Simulation summary

| compound | space group | method | result |
|---|---|---|---|
| Fe$_{3}$Ni$_{2}$Rh | No. 65 | r2SCAN with spin–orbit coupling | m$_{orb}$(Rh) for M ∥ c 0.036 Bohr magnetons; Rh orbital moment for magnetization along the a axis 0.038 Bohr magnetons |
| Ba2ZrVS6 | Fm-3m | r2SCAN with spin–orbit coupling | Zr orbital moment for magnetization along [1 −1 −1] -0.002 Bohr magnetons; V orbital moment for magnetization along [1 −1 −1] -0.018 Bohr magnetons; Zr orbital moment for magnetization along [110] -0.002 Bohr magnetons; V orbital moment for magnetization along [110] -0.029 Bohr magnetons |
| Nb6MoFe | I4/mmm | r2SCAN with spin–orbit coupling | Fe orbital moment for magnetization along [1 −1 0] 0.049 Bohr magnetons; m$_{orb}$(Fe) for M ∥ c 0.049 Bohr magnetons |
| Fe$_{2}$Pt | No. 141 | r2SCAN with spin–orbit coupling | m$_{orb}$(Pt) for M ∥ c 0.088 Bohr magnetons; Pt orbital moment for magnetization along the a axis 0.086 Bohr magnetons |
| CrPRh$_{5}$ | No. 123 | r2SCAN with spin–orbit coupling | m$_{orb}$(Cr) for M ∥ c 0.015 Bohr magnetons; Cr orbital moment for magnetization along the a axis 0.010 Bohr magnetons |
| CoHf$_{2}$Ir | No. 123 | r2SCAN with spin–orbit coupling | m$_{orb}$(Ir) for M ∥ c 0.013 Bohr magnetons; Ir orbital moment for magnetization along the a axis 0.007 Bohr magnetons |
| CuNi$_{14}$Ru | No. 38 | r2SCAN with spin–orbit coupling | Ru orbital moment for magnetization along the a axis 0.050 Bohr magnetons; m$_{orb}$(Ru) for M ∥ b 0.040 Bohr magnetons |
| AlCrW | No. 62 | r2SCAN with spin–orbit coupling | m$_{orb}$(W) for M ∥ b -0.012 Bohr magnetons; m$_{orb}$(Cr) for M ∥ b 0.008 Bohr magnetons; W orbital moment for magnetization along the a axis -0.009 Bohr magnetons; Cr orbital moment for magnetization along the a axis 0.011 Bohr magnetons |
| GdNaO$_{4}$Ti | No. 129 | r2SCAN with spin–orbit coupling | m$_{orb}$(Gd) for M ∥ c 0.013 Bohr magnetons; Gd orbital moment for magnetization along the a axis 0.015 Bohr magnetons |
| Sc2CrGaC | P4/mmm | r2SCAN with spin–orbit coupling | m$_{orb}$(Cr) for M ∥ c -0.017 Bohr magnetons |
| Ir$_{2}$NiTa | No. 123 | r2SCAN with spin–orbit coupling | m$_{orb}$(Ni) for M ∥ c 0.019 Bohr magnetons; m$_{orb}$(Ir) for M ∥ c 0.029 Bohr magnetons; Ta orbital moment for magnetization along the a axis -0.007 Bohr magnetons; Ni orbital moment for magnetization along the a axis 0.001 Bohr magnetons; Ir orbital moment for magnetization along the a axis 0.038 Bohr magnetons |
| MnTe$_{4}$Y$_{2}$ | No. 227 | r2SCAN with spin–orbit coupling | Mn orbital moment for magnetization along [1 −1 0] 0.022 Bohr magnetons; Mn orbital moment for magnetization along [110] 0.022 Bohr magnetons |
| Al$_{3}$Cu$_{2}$Mn | No. 123 | r2SCAN with spin–orbit coupling | m$_{orb}$(Mn) for M ∥ c 0.022 Bohr magnetons; Mn orbital moment for magnetization along the a axis 0.016 Bohr magnetons |
| Cu$_{4}$MnScZn$_{2}$ | No. 123 | r2SCAN with spin–orbit coupling | m$_{orb}$(Mn) for M ∥ c 0.008 Bohr magnetons; Mn orbital moment for magnetization along the a axis 0.009 Bohr magnetons |
| Sc2ZrCo9 | R-3m | r2SCAN with spin–orbit coupling | m$_{orb}$(Sc) for M ∥ c -0.021 Bohr magnetons; m$_{orb}$(Zr) for M ∥ c -0.028 Bohr magnetons; Sc orbital moment for magnetization along the a axis -0.015 Bohr magnetons |
| Fe$_{2}$Ni$_{2}$Pd$_{2}$Pt | No. 12 | r2SCAN with spin–orbit coupling | m$_{orb}$(Fe) for M ∥ b 0.065 Bohr magnetons; m$_{orb}$(Pd) for M ∥ b 0.024 Bohr magnetons; m$_{orb}$(Pt) for M ∥ b 0.102 Bohr magnetons; orbital moment per Fe atom for M ∥ [1 0 −0.80] 0.063 Bohr magnetons; orbital moment per Ni atom for M ∥ [1 0 −0.80] 0.055 Bohr magnetons |
| Cu$_{3}$Mn$_{3}$Te$_{8}$ | No. 166 | r2SCAN with spin–orbit coupling | m$_{orb}$(Mn) for M ∥ c 0.049 Bohr magnetons |
| fct CoPt | - | r2SCAN with spin–orbit coupling | m$_{orb}$(Pt) for M ∥ c 0.081 Bohr magnetons; Co orbital moment for magnetization along the a axis 0.082 Bohr magnetons |
| Au$_{3}$Cu$_{2}$V | No. 123 | r2SCAN with spin–orbit coupling | m$_{orb}$(V) for M ∥ c -0.003 Bohr magnetons; V orbital moment for magnetization along the a axis 0.007 Bohr magnetons |
| MnTiV$_{4}$ | No. 12 | r2SCAN with spin–orbit coupling | m$_{orb}$(Mn) for M ∥ b 0.006 Bohr magnetons; orbital moment per Ti atom for M ∥ [0.70 0 1] -0.006 Bohr magnetons; orbital moment per Mn atom for M ∥ [0.70 0 1] 0.007 Bohr magnetons |
| AuFePSr | No. 129 | r2SCAN with spin–orbit coupling | Fe orbital moment for magnetization along [1 −1 0] 0.060 Bohr magnetons; m$_{orb}$(Fe) for M ∥ c 0.051 Bohr magnetons |
| MnSc$_{2}$Si$_{2}$ | No. 12 | r2SCAN with spin–orbit coupling | m$_{orb}$(Mn) for M ∥ b 0.013 Bohr magnetons; orbital moment per Mn atom for M ∥ [1 0 0.87] 0.010 Bohr magnetons |
| Al$_{2}$BCo$_{2}$La | No. 123 | r2SCAN with spin–orbit coupling | m$_{orb}$(La) for M ∥ c -0.003 Bohr magnetons; La orbital moment for magnetization along the a axis 0.005 Bohr magnetons |
| C$_{4}$MnSc$_{3}$ | No. 71 | r2SCAN with spin–orbit coupling | Mn orbital moment for magnetization along the a axis 0.000 Bohr magnetons; orbital moment per Mn atom for M ∥ [0 0.04 1] 0.011 Bohr magnetons |